Calculated properties

Compound, Space group, System, Theory, Remark, Result, measured
Co4V3Ge4, Immm, -, PET-OMat-S (machine-learned potential), -, shear modulus (Hill average) 60.10 GPa; Young's modulus (Hill average) 160.8 GPa; Poisson's ratio (Hill average) 0.338; longitudinal speed of sound in a polycrystal 5.637 km/s; transverse speed of sound in a polycrystal 2.788 km/s; elastic Debye temperature 393.7 K, -
Zr3NbCN2, Imm2, -, PET-OMat-S (machine-learned potential), -, shear modulus (Hill average) 120.6 GPa; Young's modulus (Hill average) 301.7 GPa; Poisson's ratio (Hill average) 0.251; longitudinal speed of sound in a polycrystal 7.195 km/s; transverse speed of sound in a polycrystal 4.146 km/s; elastic Debye temperature 572.1 K, -
Ni3PdPtCo5, Amm2, -, PET-OMat-S (machine-learned potential), -, shear modulus (Hill average) 91.80 GPa; Young's modulus (Hill average) 235.7 GPa; Poisson's ratio (Hill average) 0.284; longitudinal speed of sound in a polycrystal 5.308 km/s; transverse speed of sound in a polycrystal 2.916 km/s; elastic Debye temperature 424.1 K, -
ScCsSe2, C2/c, -, SevenNet-l3i5+D3(BJ) (machine-learned potential), -, shear modulus (Hill average) 6.17 GPa; Young's modulus (Hill average) 16.13 GPa; Poisson's ratio (Hill average) 0.308; longitudinal speed of sound in a polycrystal 2.473 km/s; transverse speed of sound in a polycrystal 1.303 km/s; elastic Debye temperature 128.6 K, -
Cr3Fe7Ni2Pd2, P4mm, -, SevenNet-0 (machine-learned potential), -, shear modulus (Hill average) 48.52 GPa; Young's modulus (Hill average) 132.6 GPa; elastic constant C11 268.5 GPa; elastic constant C12 56.87 GPa; elastic constant C13 176.8 GPa; elastic constant C33 215.3 GPa, -
BaIrAlO6, P-31c, -, SevenNet-l3i5 (machine-learned potential), -, shear modulus (Hill average) 34.45 GPa; Young's modulus (Hill average) 90.57 GPa; highest zone-centre vibration of the computed cell 676.9 cm⁻¹; energy relative to the P312 order -0.027 meV/atom; Poisson's ratio (Hill average) 0.314; longitudinal speed of sound in a polycrystal 4.736 km/s, -
CdMg2ZnS4, P3m1, -, SevenNet-l3i5 (machine-learned potential), -, shear modulus (Hill average) 19.21 GPa; Young's modulus (Hill average) 51.84 GPa; elastic constant C11 83.71 GPa; elastic constant C12 46.08 GPa; elastic constant C13 40.10 GPa; elastic constant C33 96.19 GPa, -
Mo5Ti, Cmmm, -, PET-OMat-S (machine-learned potential), -, shear modulus (Hill average) 85.97 GPa; Young's modulus (Hill average) 228.9 GPa; Poisson's ratio (Hill average) 0.331; longitudinal speed of sound in a polycrystal 6.058 km/s; transverse speed of sound in a polycrystal 3.045 km/s; elastic Debye temperature 405.6 K, -
AgCu2SbS4, I-42m, -, PET-MAD-S 1.6 (machine-learned potential), -, shear modulus (Hill average) 22.00 GPa; Young's modulus (Hill average) 59.60 GPa; elastic constant C11 87.00 GPa; elastic constant C12 61.22 GPa; elastic constant C13 59.08 GPa; elastic constant C33 82.97 GPa, -
CoCl3, R-3, -, vdW-DF2, -, shear modulus (Hill average) 13.46 GPa; Young's modulus (Hill average) 34.47 GPa; elastic constant C11 79.47 GPa; elastic constant C12 22.09 GPa; elastic constant C13 8.61 GPa, -
Li4MgP2, R-3m, -, MACE-MPA-0 (machine-learned potential), -, shear modulus (Hill average) 15.42 GPa; Young's modulus (Hill average) 40.50 GPa; elastic constant C11 75.95 GPa; elastic constant C12 18.44 GPa; elastic constant C13 10.48 GPa; elastic constant C33 95.56 GPa, -
ZnBaGe2O6, R-3, lattice parameters set to SrZnGe2O6 values, MACE-MPA-0 (machine-learned potential), -, shear modulus (Hill average) 45.01 GPa; Young's modulus (Hill average) 122.3 GPa; elastic constant C11 257.5 GPa; elastic constant C12 112.6 GPa; elastic constant C13 82.73 GPa; elastic constant C33 229.3 GPa, -
SbNi2GaO6, R3, -, DFT (PBEsol), -, shear modulus (Hill average) 82.15 GPa; Young's modulus (Hill average) 216.3 GPa; elastic constant C11 318.9 GPa; elastic constant C12 153.3 GPa; elastic constant C13 140.4 GPa, -
AlCo4Hf3, R-3m, -, PET-OMat-S (machine-learned potential), -, shear modulus (Hill average) 76.66 GPa; Young's modulus (Hill average) 197.2 GPa; elastic constant C11 256.4 GPa; elastic constant C12 99.57 GPa; elastic constant C13 104.3 GPa; elastic constant C33 253.2 GPa, -
CrIn2TeO8, Cmmm, -, PET-OMat-S (machine-learned potential), -, shear modulus (Hill average) 66.89 GPa; Young's modulus (Hill average) 175.4 GPa; Poisson's ratio (Hill average) 0.311; longitudinal speed of sound in a polycrystal 6.337 km/s; transverse speed of sound in a polycrystal 3.316 km/s; elastic Debye temperature 479.5 K, -
NbVAu8Ag2, P4/mmm, -, PET-OMat-S (machine-learned potential), -, shear modulus (Hill average) 27.39 GPa; Young's modulus (Hill average) 76.52 GPa; elastic constant C11 159.2 GPa; elastic constant C12 86.51 GPa; elastic constant C13 118.0 GPa; elastic constant C33 156.9 GPa, -
PbSn2CdS4, P2/m, -, PET-OMAD-S (machine-learned potential), -, shear modulus (Hill average) 23.00 GPa; Young's modulus (Hill average) 61.33 GPa; Poisson's ratio (Hill average) 0.333; longitudinal speed of sound in a polycrystal 3.868 km/s; transverse speed of sound in a polycrystal 1.935 km/s; elastic Debye temperature 226.7 K, -
ordered ScAs0.5Sb0.5, Imma, -, MACE-MPA-0 (machine-learned potential), -, shear modulus (Hill average) 45.02 GPa; Young's modulus (Hill average) 111.8 GPa; highest zone-centre vibration of the computed cell 274.6 cm⁻¹; energy relative to the R-3m order 26.40 meV/atom; Poisson's ratio (Hill average) 0.241; longitudinal speed of sound in a polycrystal 5.067 km/s, -
CoBr3, C2/m, -, rev-vdW-DF2, -, shear modulus (Hill average) 13.75 GPa; Young's modulus (Hill average) 34.84 GPa; Poisson's ratio (Hill average) 0.267, -
ordered HfS0.5Se1.5, P3m1, -, PET-OMat-S+D3(BJ) (machine-learned potential), -, shear modulus (Hill average) 27.99 GPa; Young's modulus (Hill average) 68.05 GPa; elastic constant C11 123.9 GPa; elastic constant C12 28.36 GPa; elastic constant C13 11.52 GPa; elastic constant C33 49.21 GPa, -
Al2CuAgS4, I-42m, -, PET-MAD-S 1.6 (machine-learned potential), -, shear modulus (Hill average) 26.71 GPa; Young's modulus (Hill average) 71.69 GPa; elastic constant C11 96.26 GPa; elastic constant C12 66.88 GPa; elastic constant C13 63.03 GPa; elastic constant C33 101.8 GPa, -
Al4InN2As3, R3m, -, PET-OMat-S (machine-learned potential), -, shear modulus (Hill average) 26.23 GPa; Young's modulus (Hill average) 70.91 GPa; elastic constant C11 97.66 GPa; elastic constant C12 66.51 GPa; elastic constant C13 54.37 GPa; elastic constant C33 189.8 GPa, -
Li4NpO5, I4/m, -, r2SCAN meta-GGA, -, shear modulus (Hill average) 59.28 GPa; Young's modulus (Hill average) 146.0 GPa; elastic constant C11 152.2 GPa; elastic constant C12 46.96 GPa; elastic constant C13 56.95 GPa; elastic constant C33 198.6 GPa, -
ordered In0.8Ga0.2P0.8As0.2, R3m, -, PET-MAD-S 1.6 (machine-learned potential), -, shear modulus (Hill average) 31.61 GPa; Young's modulus (Hill average) 81.54 GPa; elastic constant C11 111.3 GPa; elastic constant C12 43.76 GPa; elastic constant C13 35.87 GPa; elastic constant C33 129.3 GPa, -
Ni2Co3Cu, Amm2, -, EAM (force field), -, shear modulus (Hill average) 68.57 GPa; Young's modulus (Hill average) 181.1 GPa; Poisson's ratio (Hill average) 0.321; longitudinal speed of sound in a polycrystal 5.418 km/s; transverse speed of sound in a polycrystal 2.783 km/s; elastic Debye temperature 415.0 K, -
Y3NbO7, Pnma, -, MACE-MPA-0 (machine-learned potential), -, shear modulus (Hill average) 66.15 GPa; Young's modulus (Hill average) 168.9 GPa; Poisson's ratio (Hill average) 0.277; longitudinal speed of sound in a polycrystal 6.424 km/s; transverse speed of sound in a polycrystal 3.570 km/s; elastic Debye temperature 494.5 K, Y3NbO7 (Fm-3m): Young's modulus 236 GPa
In5SiS4, I4/m, -, PET-OMAD-S (machine-learned potential), -, shear modulus (Hill average) 29.04 GPa; Young's modulus (Hill average) 75.18 GPa; elastic constant C11 112.1 GPa; elastic constant C12 40.42 GPa; elastic constant C13 32.55 GPa; elastic constant C33 113.4 GPa, -
NiPtHf2Ge2, R3m, -, MACE-MPA-0 (machine-learned potential), -, shear modulus (Hill average) 61.42 GPa; Young's modulus (Hill average) 163.4 GPa; elastic constant C11 245.3 GPa; elastic constant C12 121.2 GPa; elastic constant C13 109.8 GPa; elastic constant C33 268.8 GPa, -
CuNi2Zr, I4/mmm, -, SevenNet-0 (machine-learned potential), -, shear modulus (Hill average) 30.28 GPa; Young's modulus (Hill average) 85.32 GPa; elastic constant C11 180.3 GPa; elastic constant C12 147.4 GPa; elastic constant C13 135.5 GPa; elastic constant C33 210.1 GPa, -
InAu2PdCu, P3m1, -, PET-OMat-S (machine-learned potential), -, shear modulus (Hill average) 22.97 GPa; Young's modulus (Hill average) 64.36 GPa; elastic constant C11 138.3 GPa; elastic constant C12 97.44 GPa; elastic constant C13 80.38 GPa; elastic constant C33 183.4 GPa, -
SnTi5, Cmmm, -, HISS, -, shear modulus (Hill average) 68.08 GPa; Young's modulus (Hill average) 172.6 GPa; Poisson's ratio (Hill average) 0.268; longitudinal speed of sound in a polycrystal 6.184 km/s; transverse speed of sound in a polycrystal 3.482 km/s; elastic Debye temperature 443.0 K, -
Ga6Zn6Fe, C2/m, -, MACE-MPA-0 (machine-learned potential), doubtful: it relaxed to a cell whose proportions differ from the given one's by over 8%, shear modulus (Hill average) 21.63 GPa; Young's modulus (Hill average) 58.34 GPa; Poisson's ratio (Hill average) 0.349; longitudinal speed of sound in a polycrystal 3.658 km/s; transverse speed of sound in a polycrystal 1.763 km/s; elastic Debye temperature 234.6 K, -